| compound | case | method | remark | result |
|---|---|---|---|---|
| amorphous SiO2 film surface with an areal OH density of 4.1/nm² | reaction Ru(PhEt)(Et-chd) → Ru(PhEt)* + Et-chd (Ru(PhEt)(Et-chd) = (1-ethyl-1,4-cyclohexadiene)(ethylbenzene)ruthenium) at a full inhibitor layer of bis(dimethylamino)dimethylsilane (bound by SiMe2(NMe2)2 + H* → SiC4H12N* + C2H7N; 2.1 per nm²), 1.45 nm² cell | HSE06-D3(BJ)//r²SCAN+rVV10 | not checked against measurements; from a constrained structure, not a true saddle; one patch of a glass that a learned potential made; the slab has a lower form; the true top may be higher | ETS relative to the separated reactants 2.21 eV; activation barrier from the adsorbed state 3.14 eV; change in transition-state energy due to the inhibitor (inhibited − uninhibited, most favorable site on each) 1.84 eV |
| amorphous HfO2 film surface with an areal OH density of 6.7/nm² | reaction [C4H9S]* + Hf(MeCp)2Me(OMe) → Me* + [C4H9S]Hf(MeCp)2(OMe) (Hf(MeCp)2Me(OMe) = methoxo(methyl)bis(methylcyclopentadienyl)hafnium) at a full inhibitor layer of butanethiol (bound by BuSH + OH* → C4H9S* + H2O; 3.3 per nm²), less one molecule per cell,, 1.19 nm² cell | ωB97M-V//r²SCAN+rVV10 | not checked against measurements; one patch of a glass that a learned potential made | ETS relative to the separated reactants 0.25 eV; activation barrier from the adsorbed state 1.33 eV; reaction energy from the separated reactants to the adsorbed products 0.20 eV; reaction energy to the fully separated products, referenced to the separated reactants 1.61 eV |
| amorphous Si3N4 with 4.3×10¹⁴ cm⁻² NH2 and 4.3×10¹⁴ cm⁻² NH | reaction [C6H3N3]H* + RuO4 → [C6H3N3]ORuO2(OH)* at a full inhibitor layer of benzotriazole (bound by benzotriazole + NH2* → C6H4N3* + NH3; 3.4 per nm²), less one molecule per cell,, 1.16 nm² cell | rev-vdW-DF2//r²SCAN+rVV10 | not checked against measurements; its edge-sharing tetrahedra may be unusually reactive; one patch of a glass that a learned potential made; the slab has a lower form | ETS relative to the separated reactants 0.42 eV; activation barrier from the adsorbed state 0.99 eV; reaction energy from the separated reactants to the adsorbed products -1.21 eV |
| W(110) (clean surface) | reaction Hf(OtBu)4 → Hf(OtBu)3* + OtBu* (Hf(OtBu)4 = tetrakis(tert-butoxo)hafnium) at a full inhibitor layer of 3-hexyne (bound by hexyne → C6H9* + ½ H2; 3.4 per nm²), 1.48 nm² cell | optB88-vdW//r²SCAN+rVV10 | not checked against measurements; a surface atom is drawn up, over an unknown barrier; from a constrained structure, not a true saddle | ETS relative to the separated reactants 4.22 eV; activation barrier from the adsorbed state 5.35 eV; change in transition-state energy due to the inhibitor (inhibited − uninhibited, most favorable site on each) 6.64 eV |